1. orthorhombic YSn₂ (space group Cmcm, #63), r2SCAN cell and atomic positions, with b > a > c: r2SCAN meta-GGA product of bulk resistivity and electron mean free path for current along a, with constant mean free path 17.6 ×10⁻¹⁶ Ω m², product of bulk resistivity and electron mean free path for current along b, with constant mean free path 21.3 ×10⁻¹⁶ Ω m², ρ₀λ product along c (constant mean free path approximation) 12.3 ×10⁻¹⁶ Ω m², constant-mean-free-path ρλ (harmonic mean over the three principal axes) 16.2 ×10⁻¹⁶ Ω m²
2. NbBe3 (space group R-3m), r2SCAN structure: GGA-PBEsol product of bulk resistivity and electron mean free path for current along a, with constant mean free path 17.2 ×10⁻¹⁶ Ω m², ρ₀λ product along c (constant mean free path approximation) 24.6 ×10⁻¹⁶ Ω m², constant-mean-free-path ρλ (harmonic mean over the three principal axes) 19.1 ×10⁻¹⁶ Ω m²
3. MgZn2-type CsNa₂, geometry optimized at the r²SCAN level: LAK product of bulk resistivity and electron mean free path for current along a, with constant mean free path 35.2 ×10⁻¹⁶ Ω m², ρ₀λ product along c (constant mean free path approximation) 41.7 ×10⁻¹⁶ Ω m², constant-mean-free-path ρλ (harmonic mean over the three principal axes) 37.2 ×10⁻¹⁶ Ω m²
4. B1 LuTe, geometry optimized at the r²SCAN level: LAK (remark: without dispersion, so weakly bound layers or chains may lie too far apart; the lattice has imaginary phonons at 295 K in one or more functionals) resistivity–mean free path product, constant-λ approximation 11.5 ×10⁻¹⁶ Ω m²
5. cubic ZrHg₃ (space group Pm3̄m, #221), geometry optimized at the r²SCAN level: LAK (remark: the lattice has imaginary phonons at 295 K in one or more functionals) resistivity–mean free path product, constant-λ approximation 11.3 ×10⁻¹⁶ Ω m²
6. Y2Ni12P7 (space group P-6), r2SCAN structure: LAK product of bulk resistivity and electron mean free path for current along a, with constant mean free path 57.4 ×10⁻¹⁶ Ω m², ρ₀λ product along c (constant mean free path approximation) 13.7 ×10⁻¹⁶ Ω m², constant-mean-free-path ρλ (harmonic mean over the three principal axes) 27.8 ×10⁻¹⁶ Ω m²
7. orthorhombic CaPdSn (space group Pnma, #62), at the r2SCAN equilibrium geometry, lattice constants ordered b < a < c: HSE06 hybrid DFT product of bulk resistivity and electron mean free path for current along a, with constant mean free path 29.7 ×10⁻¹⁶ Ω m², product of bulk resistivity and electron mean free path for current along b, with constant mean free path 17.9 ×10⁻¹⁶ Ω m², ρ₀λ product along c (constant mean free path approximation) 17.6 ×10⁻¹⁶ Ω m², constant-mean-free-path ρλ (harmonic mean over the three principal axes) 20.5 ×10⁻¹⁶ Ω m²
8. cubic PdP₃ (space group Im3̄, #204), geometry optimized at the r²SCAN level: GGA-PBEsol resistivity–mean free path product, constant-λ approximation 23.7 ×10⁻¹⁶ Ω m²
9. monoclinic Pb₂P₃O₁₀ (space group Cm, #8), r2SCAN cell and atomic positions, with b > a > c: LAK constant-mean-free-path ρλ (harmonic mean over the three principal axes) 43.5 ×10⁻¹⁶ Ω m²
10. hexagonal LaRu₃Si₂ (space group P6/mmm, #191), geometry optimized at the r²SCAN level: r2SCAN meta-GGA product of bulk resistivity and electron mean free path for current along a, with constant mean free path 52.4 ×10⁻¹⁶ Ω m², ρ₀λ product along c (constant mean free path approximation) 20.4 ×10⁻¹⁶ Ω m², constant-mean-free-path ρλ (harmonic mean over the three principal axes) 34.4 ×10⁻¹⁶ Ω m²
11. orthorhombic Sc₂Pt₃Si₂ (space group Pbam, #55), r2SCAN cell and atomic positions, with b > a > c: LAK product of bulk resistivity and electron mean free path for current along a, with constant mean free path 121 ×10⁻¹⁶ Ω m², product of bulk resistivity and electron mean free path for current along b, with constant mean free path 50.7 ×10⁻¹⁶ Ω m², ρ₀λ product along c (constant mean free path approximation) 36.1 ×10⁻¹⁶ Ω m², constant-mean-free-path ρλ (harmonic mean over the three principal axes) 53.9 ×10⁻¹⁶ Ω m²
12. hexagonal YRh₂Si (space group P6₃/mmc, #194), geometry optimized at the r²SCAN level: r2SCAN meta-GGA product of bulk resistivity and electron mean free path for current along a, with constant mean free path 60.8 ×10⁻¹⁶ Ω m², ρ₀λ product along c (constant mean free path approximation) 11.5 ×10⁻¹⁶ Ω m², constant-mean-free-path ρλ (harmonic mean over the three principal axes) 25.1 ×10⁻¹⁶ Ω m²
13. SrAl2Si2 (space group P-3m1), r2SCAN structure: LAK (remark: its Fermi surface is small, so slight doping could change this greatly) product of bulk resistivity and electron mean free path for current along a, with constant mean free path 826 ×10⁻¹⁶ Ω m², ρ₀λ product along c (constant mean free path approximation) 2200 ×10⁻¹⁶ Ω m², constant-mean-free-path ρλ (harmonic mean over the three principal axes) 1040 ×10⁻¹⁶ Ω m²
14. LaGa6 (space group P4/nbm), r2SCAN structure: r2SCAN meta-GGA product of bulk resistivity and electron mean free path for current along a, with constant mean free path 23.3 ×10⁻¹⁶ Ω m², ρ₀λ product along c (constant mean free path approximation) 56.4 ×10⁻¹⁶ Ω m², constant-mean-free-path ρλ (harmonic mean over the three principal axes) 29.0 ×10⁻¹⁶ Ω m²
15. LuAlB4 (space group Cmmm), r2SCAN structure, axes c < a < b: LAK product of bulk resistivity and electron mean free path for current along a, with constant mean free path 30.5 ×10⁻¹⁶ Ω m², product of bulk resistivity and electron mean free path for current along b, with constant mean free path 41.6 ×10⁻¹⁶ Ω m², ρ₀λ product along c (constant mean free path approximation) 12.3 ×10⁻¹⁶ Ω m², constant-mean-free-path ρλ (harmonic mean over the three principal axes) 21.7 ×10⁻¹⁶ Ω m²
16. Sc2AlSi2 (space group P4/mbm), r2SCAN structure: LAK product of bulk resistivity and electron mean free path for current along a, with constant mean free path 23.0 ×10⁻¹⁶ Ω m², ρ₀λ product along c (constant mean free path approximation) 20.6 ×10⁻¹⁶ Ω m², constant-mean-free-path ρλ (harmonic mean over the three principal axes) 22.1 ×10⁻¹⁶ Ω m²